First-principles data

r2SCAN+rVV10 predicts that a surface Si atom (bonded to 2 Si and 4 Ti, and to Si of the adsorbate; 0.1 Å above the adsorbate-free surface's top heavy atom; one of 2 alike) beside intact adsorbed SiH2 on bare C54-TiSi2(001) (coverage 0.64 per nm²) (remark: the thin slab distorts; the surface is metastable, as it has a lower form) has a shortest bond length Si-Si of 2.52 Å, a longest bond length Si-Si of 2.58 Å, a shortest bond length Si-Ti of 2.54 Å, a longest bond length Si-Ti of 2.95 Å and a bond length Si-Si (to the adsorbate) of 2.29 Å.
r2SCAN+rVV10 gives a surface Si atom (bonded to 3 Si, and to Co of the adsorbate; level with the adsorbate-free surface's top heavy atom) beside the adsorbed product of the step Si-H* + CoCp(CO)2 → Si-Co(CO)2* + CpH on H/Si(100)-(2×1) (1 ML, one H per dimer atom) (0.85 nm⁻² coverage) (remark: the product may have lower forms) a shortest bond length Si-Si of 2.36 Å, a longest bond length Si-Si of 2.40 Å and a bond length Si-Co (to the adsorbate) of 2.25 Å.